Simulation summary

Task: estimate the DD-r²SCAN result for a substitutional palladium impurity in Ge (most stable configuration of each charge state) (remark: the spin is unsure).
Answer: V_rel (q = 0) -1.4 Å3, lower bound over defect orientations of the formation energy change per unit tensile biaxial strain in the (001) plane, defect charge 0 -61 meV/%, maximum dE_f/dε over defect orientations for biaxial tensile strain in the (001) plane, charge state 0 147 meV/%, minimum ∂E_form/∂ε over orientations, uniaxial tension along [110] with lateral relaxation, charge state 0 -30 meV/% and dE_f/dε for uniaxial stress ∥ [110] (ε > 0 in tension, q = 0, max. over orientations) 72 meV/%

Q: What does GGA-PBEsol give for the silver interstitial in fluorite CaF2 (in the energetically most favorable arrangement on its migration route) (remark: depends on the cell's size; not checked against measurements)?
A: The trace of the relaxation volume tensor for q = +1, EF at the VBM is 16.9 Å3 and the relaxation volume of the defect with charge +1, electron chemical potential at the CBM is 27.8 Å3.

Task: estimate the HSE06 hybrid DFT result for tin-site vanadium in cassiterite (SnO2) (most stable configuration of each charge state) (remark: not checked against measurements).
Answer: trace of the relaxation volume tensor for q = -1, EF at the VBM -2.6 Å3 and relaxation volume of the defect with charge -1, electron chemical potential at the CBM -11.4 Å3

Task: estimate the DD-r²SCAN result for a complex of carbon-site nitrogen and silicon-site magnesium in 4H-SiC (space group P63mc, No. 186) (most stable configuration of each charge state) (remark: not checked against measurements).
Answer: trace of the relaxation volume tensor for q = +1, EF at the VBM 4.2 Å3, relaxation volume of the defect with charge +1, electron chemical potential at the CBM 4.7 Å3, change in formation energy per unit tensile biaxial strain in the (001) plane for charge state +1 with the Fermi level at the valence band maximum -190 meV/%, strain sensitivity of the defect formation energy under [100] uniaxial tensile stress, signed minimum over orientations (q = +1, Fermi level at VBM) -100 meV/% and max. dE_f/dε over orientations (uniaxial stress ∥ [100], tensile ε > 0, q = +1, EF = E_VBM) -26 meV/%

Task: estimate the DD-r²SCAN result for a complex of hafnium-site tungsten and hafnium-site strontium in ordered Hf0.5Zr0.5O2 (space group Pc, No. 7) (ordered phase of the alloy, minimum-energy defect configuration at each q) (remark: not checked against measurements).
Answer: trace of the relaxation volume tensor for q = -2, EF at the VBM 12.8 Å3 and relaxation volume of the defect with charge -2, electron chemical potential at the CBM 8.5 Å3

Task: estimate the r2SCAN meta-GGA result for a complex of the nickel interstitial and a substitutional zinc impurity in Si (most stable configuration of each charge state).
Answer: trace of the relaxation volume tensor for q = -1, EF at the VBM 6.6 Å3, relaxation volume of the defect with charge -1, electron chemical potential at the CBM 9.4 Å3, (dE_f/dε_∥)_min over orientations, (001) biaxial strain, tension positive, q = -1, EF = E_VBM -64 meV/%, max. slope of formation energy vs. (001) biaxial tensile strain across orientational variants of the defect, q = -1, EF = VBM -24 meV/%, strain sensitivity of the defect formation energy under [110] uniaxial tensile stress, signed minimum over orientations (q = -1, Fermi level at VBM) -53 meV/% and max. dE_f/dε over orientations (uniaxial stress ∥ [110], tensile ε > 0, q = -1, EF = E_VBM) 31 meV/%

Q: What does DD-r²SCAN give for a complex of hafnium-site silicon and hafnium-site aluminum in monoclinic HfO2 (most stable configuration of each charge state) (remark: not checked against measurements)?
A: The trace of the relaxation volume tensor for q = -1, EF at the VBM is -3.5 Å3, the relaxation volume of the defect with charge -1, electron chemical potential at the CBM is -4.8 Å3, the change in formation energy per unit tensile biaxial strain in the (001) plane for charge state -1 with the Fermi level at the valence band maximum is 320 meV/% and the formation energy change per unit tensile strain under [100] uniaxial stress, q = -1, EF at the valence band maximum is 63 meV/%.

Task: estimate the r2SCAN meta-GGA result for F on O's site next to Zr on Al's site in alpha-Al2O3 (space group R-3c) (in its lowest form at each charge) (remark: not checked against measurements).
Answer: trace of the relaxation volume tensor for q = +1, EF at the VBM 13.7 Å3 and relaxation volume of the defect with charge +1, electron chemical potential at the CBM 21.6 Å3

Q: What does GGA-PBEsol give for a complex of the vacancy and a substitutional gold impurity in Pt (in the energetically most favorable arrangement on its migration route) (remark: a rival form or path lies close; this method missed its lab check)?
A: The relaxation volume is -4.7 Å3.

Q: What does r2SCAN meta-GGA give for interstitial B in RuO2 (space group P42/mnm) (most stable site, B next to 4 O) (remark: run without spin, though r2SCAN would give the crystal moments; rough, from a coarse k-mesh)?
A: The relaxation volume is 8.1 Å3.

Task: estimate the DD-r²SCAN result for a complex of the hydrogen interstitial and a silicon-on-hafnium antisite defect in hafnon (HfSiO4) (most stable configuration of each charge state) (remark: not checked against measurements).
Answer: trace of the relaxation volume tensor for q = +1, EF at the VBM -5.6 Å3, relaxation volume of the defect with charge +1, electron chemical potential at the CBM -1.7 Å3, change in formation energy per unit tensile biaxial strain in the (001) plane for charge state +1 with the Fermi level at the valence band maximum 303 meV/%, strain sensitivity of the defect formation energy under [100] uniaxial tensile stress, signed minimum over orientations (q = +1, Fermi level at VBM) 62 meV/% and max. dE_f/dε over orientations (uniaxial stress ∥ [100], tensile ε > 0, q = +1, EF = E_VBM) 225 meV/%

Task: estimate the HSE06 hybrid DFT result for a complex of an indium vacancy and phosphorus-site sulfur in InP (most stable configuration of each charge state).
Answer: trace of the relaxation volume tensor for q = -2, EF at the VBM -17.8 Å3, relaxation volume of the defect with charge -2, electron chemical potential at the CBM -46.2 Å3, change in formation energy per unit tensile biaxial strain in the (001) plane for charge state -2 with the Fermi level at the valence band maximum 72 meV/%, strain sensitivity of the defect formation energy under [110] uniaxial tensile stress, signed minimum over orientations (q = -2, Fermi level at VBM) 31 meV/% and max. dE_f/dε over orientations (uniaxial stress ∥ [110], tensile ε > 0, q = -2, EF = E_VBM) 40 meV/%